Computed values

With r²SCAN, we obtain for ordered K0.5Li0.5ZnBi in P-3m1 (temperature: 300, doping: 20) a Fermi surface complexity factor at 300 K for an electron concentration of 10²⁰ cm⁻³ of 4.3, a thermoelectric power factor (PF) anisotropy ratio, best/worst axis, with electron doping optimized for the best axis (T = 300 K) of 33.4, a Fermi surface complexity factor at 300 K for a hole concentration of 10²⁰ cm⁻³ of 13.0, a ratio of the maximum p-type power factor along the best axis to the worst-axis power factor at the same carrier concentration and 300 K of 11.3 and a two-signed Seebeck coefficient S (T = 300 K) of 0 μV K⁻¹.

With GGA-PBEsol, we obtain for ordered Rb0.5Li0.5CdBi in P-3m1 (temperature: 300, doping: 20) a Fermi surface complexity factor at 300 K for an electron concentration of 10²⁰ cm⁻³ of 2.6, a thermoelectric power factor (PF) anisotropy ratio, best/worst axis, with electron doping optimized for the best axis (T = 300 K) of 15.5, a Fermi surface complexity factor at 300 K for a hole concentration of 10²⁰ cm⁻³ of 7.9, a ratio of the maximum p-type power factor along the best axis to the worst-axis power factor at the same carrier concentration and 300 K of 4.0 and a two-signed Seebeck coefficient S (T = 300 K) of 0 μV K⁻¹.

With r²SCAN, we obtain for Sr2ZnN2 in I4/mmm (temperature: 300, doping: 20) a Fermi surface complexity factor at 300 K for an electron concentration of 10²⁰ cm⁻³ of 3.6, a thermoelectric power factor (PF) anisotropy ratio, best/worst axis, with electron doping optimized for the best axis (T = 300 K) of 2.8, a Fermi surface complexity factor at 300 K for a hole concentration of 10²⁰ cm⁻³ of 3.1 and a ratio of the maximum p-type power factor along the best axis to the worst-axis power factor at the same carrier concentration and 300 K of 339.9.